Simulation summary

- h-BN in P63/mmc, C on B's site next to a vacancy of N, at the measured lattice, charge +1, spin 1/2, about C2v symmetry, nucleus: C with 2 N at 1.32 Å, part of the defect and with the most spin: PBEsol on HSE06 geometries isotropic ¹³C hyperfine coupling constant 542 MHz, ¹³C anisotropic hyperfine parameter b (A∥ = a + 2b) 48.6 MHz, local spin population from Voronoi analysis 0.538 electrons
- the reaction Co(acac)3(g) + 2/3 Si3H8(g) → CoSi2(s) + 3 CH3CCH(g) + 6 CO(g) + 43/6 H2(g), acac: acetylacetonate: RPBE//rev-vdW-DF2 (remark: this method missed its lab check, putting depositions too far uphill) electronic energy of reaction 10.68 eV, reaction free energy at 200 °C with each gas at 1 bar -1.12 eV, reaction free energy at 300 °C with each gas at 1 bar -3.21 eV, reaction free energy at 400 °C with each gas at 1 bar -5.29 eV
- amorphous In-Ga-O with In:Ga = 1:5, In atom (bonded to 6 O; 3.70 Å from the defect) at an O vacancy holding one H (charge +1; as H on metal; the missing O was bonded to 1 In and 2 Ga; nearest metals Ga at 1.9 Å, Ga at 2.1 Å, In at 2.2 Å, Ga at 3.6 Å and Ga at 3.6 Å): LAK on r2SCAN geometries (remark: such values missed their lab check, which had only other elements; a learned potential made the glass) C_Q(¹¹⁵In) 234 MHz
- Si2Cl6 adsorbed on Si-terminated IrSi(011) (axes b < a < c) with 19.1 Ir per nm² adsorbed beforehand, slab cell with a surface area of 1.57 nm²: rev-vdW-DF2 (remark: the surface itself rearranges) net atoms-in-molecules (AIM) charge of the adsorbate 0.10 e, ΔΦ_ads -0.75 eV, top harmonic vibrational frequency of the adsorbed species 584 cm-1
- stibnite antimony trisulfide, C_S defect, substitutional on Wyckoff site 4c, surrounded by 3 antimony atoms at a mean 2.72 Å, atoms taken from and returned to the pure elements: rev-vdW-DF2 with HSE06 band edges (remark: not checked against measurements) ΔHf (EF = E_VBM + Eg/2) 4.08 eV, ground-state defect charge for EF − EV = Eg/2 -2 e
- pyridine adsorbed on fluorinated monoclinic ZrO2(001), with 7.5 bridging F per nm², coverage 0.93 per nm², intact: rev-vdW-DF2//r2SCAN+rVV10 (remark: not checked against measurements) E_ads (negative for stable adsorption) -1.34 eV
- Ru-site Pt in amorphous Ru50Ti50, average over sites: RPBE on r2SCAN geometries (remark: not checked against measurements; a learned potential made the glass) E_sub with μ_Pt and μ_Ru set to the bulk elements -0.86 eV
- CuZn in Pm-3m, No. 221, mode I cleavage on (111), split across an interplanar gap of 0.84 Å, exposing zinc on one face and copper on the opposite face: r2SCAN traction at a rigid opening displacement of 0.15 Å 11.2 GPa, traction at a rigid opening displacement of 0.3 Å 16.6 GPa, traction at a rigid opening displacement of 0.45 Å 18.8 GPa, traction at a rigid opening displacement of 0.6 Å 19.5 GPa, traction at a rigid opening displacement of 0.8 Å 18.8 GPa, traction at a rigid opening displacement of 1.05 Å 17.0 GPa
- niobium in Im-3m, No. 229, He interstitial at the 1/2⟨111⟩ edge dislocation, 1/2⟨111⟩(110) slip system, dislocation line along ⟨112⟩, one defect every 8.0 Å along the dislocation: r2SCAN on PBEsol geometries (remark: this method missed its lab check in other metals) dislocation binding energy Eb (Eb > 0 means attraction) 0.50 eV
- hydroxylated bixbyite In2O3(111), with 3.4 bridging OH per nm², reaction O-H* + SnCl4 → O-SnCl3* + HCl (first ligand exchange), 1.78 nm² cell: r2SCAN+rVV10 (remark: not checked against measurements) adsorption energy of the reactant before it reacts (negative values mean binding) -1.96 eV, ΔE_rxn from the separated reactants to the separated products -0.45 eV, reaction energy at the most stable site found, from separated reactants to separated products -0.66 eV, reaction energy ΔE, separated reactants → adsorbed products (before desorption) -0.90 eV, desorption energy of the gaseous product 0.44 eV
- the reaction NiCl* → Ni* + Cl* on Al-terminated NiAl(100): optB88-vdW//rev-vdW-DF2 (remark: the same calculation in rev-vdW-DF2 missed its lab check) transition-state energy relative to the adsorbed reactant 0.31 eV
- gaseous TaO2Cl, name: chlorodioxotantalum: binary-encounter-Bethe (BEB) theory on G0W0 levels//ωB97X-D3(BJ) (remark: not checked against measurements) total electron ionization cross section at 100 eV 10.9 Å², total electron ionization cross section at 200 eV 8.95 Å², total electron ionization cross section at 500 eV 5.41 Å², total electron ionization cross section at 1000 eV 3.32 Å²
- the transition state for diffusion of O into the Si-terminated ZrSi2(021) surface, axes c < a < b, the most weakly bound atom of an adsorbed layer of 9.8 O atoms/nm² (6 per cell), with the others left on the surface, between its most stable site on the surface and that up to 2.58 Å deep: rev-vdW-DF2 (remark: magnetic, but relaxed without spin) vibrational wavenumber of O in the frozen host (lower of two modes normal to the path) 198 cm-1, higher frequency of the two O modes orthogonal to the reaction coordinate in a rigid host 683 cm-1
- gaseous Sc(NH2)(NEtMe)2, name: amidobis(ethylmethylamido)scandium: G0W0@ωB97X-D3(BJ)//ωB97X-D3(BJ) (remark: not checked against measurements) EB of occupied level 1 (numbered from the HOMO, degenerate levels grouped) 7.8 eV, EB of occupied level 2 (numbered from the HOMO, degenerate levels grouped) 8.0 eV, EB of occupied level 3 (numbered from the HOMO, degenerate levels grouped) 8.9 eV, EB of occupied level 4 (numbered from the HOMO, degenerate levels grouped) 10.4 eV, EB of occupied level 5 (numbered from the HOMO, degenerate levels grouped) 10.6 eV, EB of occupied level 6 (numbered from the HOMO, degenerate levels grouped) 11.9 eV
- CC(CF3)O/Rh(100): rev-vdW-DF2 net atoms-in-molecules (AIM) charge of the adsorbate -0.78 e, work-function difference between the surface with and without the adsorbate, one adsorbate per 1.16 nm² 0.39 eV, top harmonic vibrational frequency of the adsorbed species 1272 cm-1
- 4H-silicon carbide, nearest-neighbor O_i–Be_Si pair, 4H polytype, charge -1, spin 1/2, on the quasi-cubic site of Si, about Cs symmetry, nucleus: Si with 1 O at 1.67 Å and 3 C at 1.83 to 1.87 Å, 2.49 Å from the atom with the most spin: DD-PBE0 on HSE06 geometries local spin population from Voronoi analysis 0.015 electrons
- hydroxylated α-cristobalite SiO2(101) (4.9 OH/nm², single silanols), etch step (*NH)SiF(CH3)2 + HCl(g) → *NH2 + SiClF(CH3)2(g) (HCl breaking the last Si-N back bond), A_cell = 1.63 nm²: transition-state theory on HSE06-D3(BJ)//r2SCAN+rVV10 with a ωB97M-V cluster correction (remark: r2SCAN+rVV10 missed its lab check on barriers; a higher saddle may lie on the way; the saddle covers only a later part of the step) log₁₀ of the barrier-crossing rate (s⁻¹ per free site) from the gas phase at 25 °C and 1 Torr -3.7, log₁₀ of the barrier-crossing rate (s⁻¹ per free site) from the gas phase at 250 °C and 1 Torr -1.3, log₁₀ of the barrier-crossing rate (s⁻¹ per free site) from the gas phase at 600 °C and 1 Torr 0.0, log10(k/s⁻¹) for barrier crossing from the adsorbed state at 25 °C -0.8, log10(k/s⁻¹) for barrier crossing from the adsorbed state at 250 °C 4.6, log10(k/s⁻¹) for barrier crossing from the adsorbed state at 600 °C 7.6
- adsorbed AlH(CH3) on Al/Ru-terminated RuAl(110): rev-vdW-DF2 net atoms-in-molecules (AIM) charge of the adsorbate 0.81 e, work-function difference between the surface with and without the adsorbate, one adsorbate per 1.01 nm² -0.19 eV, top harmonic vibrational frequency of the adsorbed species 3025 cm-1
- the reaction MoO2(acac)2* → MoO(acac)2* + O* on Mo(110) precovered with 1.7 acac per nm², 1.75 nm² cell, acac: acetylacetonate: harmonic transition-state theory on rev-vdW-DF2 (remark: this method missed its lab check on clean surfaces' barriers; the saddle has no imaginary mode on a rigid slab; the layer rearranges into a higher form than its reference, and a lower one may exist; the search may have missed a lower arrangement of the layer; may be too fast, as any rise to the separated fragments isn't counted) log10(k1/s⁻¹), forward step, T = 200 °C 4.2, log10(k1/s⁻¹), forward step, T = 300 °C 5.7, log10(k1/s⁻¹), forward step, T = 400 °C 6.7, common logarithm of the reaction probability per surface collision from the gas phase at 300 °C, layer blocking not included 0.0
- gaseous WOCl4(NCMe), name: (acetonitrile)tetrachlorooxotungsten: PBE0-D3(BJ)//ωB97X-D3(BJ) (remark: not checked against measurements; the ion may have a lower form) adiabatic electron affinity EA_ad (anion fragments into a weakly bound complex) 3.34 eV
- the gas-phase abstraction CrO2Cl2 + SiH3 → CrO2Cl + SiH3Cl: transition-state theory with Eckart tunneling on r2SCAN-D4//ωB97X-D3(BJ) (remark: not checked against measurements; overstated, as the saddle lies below the reactants) log10 k_HPL at 100 °C (k in cm³/molecule/s) -9.9, log10 k_HPL at 200 °C (k in cm³/molecule/s) -10.4, log10 k_HPL at 300 °C (k in cm³/molecule/s) -10.7, log10 k_HPL at 400 °C (k in cm³/molecule/s) -11.0
- Cl/Si(111) (1 ML, one Cl on each top Si), F atom (bonded to Si of the surface; F-surface Si 1.64 Å) of reacted F2 (split into 2 × F (on Si)), surface coverage 0.87 nm⁻²: r2SCAN on r2SCAN+rVV10 geometries (remark: other products may be lower) F Bader charge (ground state) -0.91 e, net Bader charge of the core-ionized fluorine atom, core-hole charge included -0.12 e, Bader electron gain ΔN of the adsorbate in response to core ionization (overestimates the transferred charge) 0.19
- V_O near the interfaces of a HfO2/SiO2 bilayer on Si(001), amorphous SiO2 at its second interface with HfO2 (interface 3), 1.7 Å into the SiO2, Si coordination 2: HSE06 (remark: one site in one model; one charge is only metastable; this method missed its lab check; includes rebonding) mass-weighted atomic displacement on charge capture or emission, ΔQ (+1/0) 10.7 amu^½ Å
- clean Pt(111), ordered monolayer of the sulfonic acid C10H5F17O3S (R-SO3H → RSO3* + ½ H2, R = 1H,1H,2H,2H-perfluorodecyl), grafting density 3 molecules/nm², 1 per simulation cell: rev-vdW-DF2 (remark: this kind of calculation missed its lab check; such tilts were far too large) tail-group tilt (from surface normal) 47 °
- amorphous Ga-Zn oxide (Ga:Zn = 1:2), O atom (bonded to 2 Ga and 1 Zn; 3.84 Å from the defect) at interstitial H (charge -1; as H on metal; nearest metals Zn at 1.6 Å, Zn at 2.0 Å, Zn at 2.4 Å, Ga at 2.5 Å and Ga at 2.9 Å): r2SCAN (remark: not checked against measurements; a learned potential made the glass; usually not the lowest form at this charge; includes a lasting rearrangement of the glass; without the cell's charged background, about 0.2 eV higher per unit of positive charge; with the core hole its sign may differ) initial-state O 1s core-level binding energy shift relative to the O average in the defect-free film -0.09 eV, defect-induced initial-state shift in the O 1s binding energy of the same atom -0.03 eV
- short-circuited Mo(110)/ZrO2(001)/Mo(110) capacitor with a polar Pca2_1 film, 8 cation planes thick, bcc Mo strained to fit the film, abrupt single-domain model, polarization counted from cubic fluorite, with 1 O added for each outermost cation at its top interface, polarized toward the top interface: PBEsol with a finer k-mesh on r2SCAN+rVV10 geometries (remark: not checked against measurements; an energy is sensitive to the k-mesh; includes any change in the interface's reconstruction) energy relative to the stoichiometric interface (O2 reference at 0 K, uncorrected) -4.03 eV per O added
- amorphous In-Ga-O with In:Ga = 2:1, In atom (with a share of the trapped electrons; neighbours O at 2.09, 2.11, 2.14 and 2.45 Å; nearest metal In at 2.81 Å; 3.11 Å from the defect) at interstitial H (charge -1; as a hydroxyl; nearest metals Ga at 2.4 Å, In at 2.6 Å, Ga at 2.8 Å, In at 3.0 Å and In at 3.1 Å): LAK on r2SCAN geometries (remark: such values missed their lab check, which had only other elements; a learned potential made the glass; metals trap two of the electrons, and in HSE06 such forms are almost never as stable as charge +1) C_Q(¹¹⁵In) -195 MHz, electric field gradient asymmetry parameter 0.87
- CoTi in Pm-3m, No. 221, carbon trapped by the cobalt vacancy, carbon with 2 Co and 4 Ti in its coordination shell: r2SCAN (remark: run without spin, though r2SCAN and PBEsol would make the crystal ferromagnetic; rough, from a coarse k-mesh) V_rel 7.8 Å3
- aqueous oxidation of the Si-Ge bond in SiH(GeH3)2-GeH3, a cluster model of SiGe, by peracetic acid with HF, one-step oxidation by 1 molar preassociated etchant with 3 added explicit waters: ωB97M-V/C-PCM//B3LYP-D4 (remark: this method missed its lab check) complexation free energy at 25 °C (reactant complex minus separated reactants) 33.2 kJ/mol, transition-state Gibbs free energy relative to separated reactants, Si-O and Ge-O formation, Si-Ge and O-O cleavage and 2 H transfers at 25 °C 129.9 kJ/mol, Gibbs free energy of the product complex relative to the separated reactants at 25 °C -387.4 kJ/mol
- aqueous cleavage of the Si-Si bond of SiH(OSiH3)(SiH3)-SiH3 (a cluster model of silicon's native oxide) by water (helped by H3PO4), 3 additional explicit H₂O, etchant at 1 mol L⁻¹, associative reaction path: r2SCAN-D4/SMD//B3LYP-D4 (remark: this method missed its lab check) complexation free energy at 25 °C (reactant complex minus separated reactants) 23.2 kJ/mol, activation free energy ΔG‡ from the isolated reactants to TS1 at 25 °C (H transfer with formation of the Si-O bond) 105.8 kJ/mol, ΔG of the first intermediate (adduct) vs. separated reactants at 25 °C 90.3 kJ/mol, G(TS2) − G(separated reactants) for the Si–Si bond-breaking step at 25 °C 120.4 kJ/mol, relative free energy of the bond-cleaved second intermediate bearing a new group on its center (25 °C, sum of isolated reactants set to zero) 80.6 kJ/mol, Gibbs free energy of the product complex relative to the separated reactants at 25 °C -70.4 kJ/mol
- the gas-phase protolysis CuI + (CH3)2NNH2 → Cu(CH3N(CH3)NH) + HI: ωB97X-D3(BJ) interatomic distance R(Cu-N) of the newly created bond in the first product 1.88 Å, Cu-N Mayer BO (bond formed, product 1) 1.05, Hirshfeld charge of Cu in the first product 0.27 e, length of the new hydrogen–iodine bond in the second reaction product 1.61 Å, MBO of the newly formed H–I bond in product 2 0.99
- zirconium silicate in I41/amd, No. 141, Al_i defect, in the lowest-lying minimum on its diffusion path: HSE06 (remark: not checked against measurements) lowest eigenvalue of the elastic dipole tensor in charge state +3, with the Fermi level at the VBM (positive for lattice expansion) 6.7 eV, intermediate principal value of the force dipole tensor (elastic dipole, positive for dilation of the crystal) in the +3 charge state, EF at the valence band top 11.3 eV, most positive principal value of the elastic dipole tensor for charge state +3, Fermi level pinned at the VBM (positive for an expansive defect) 18.8 eV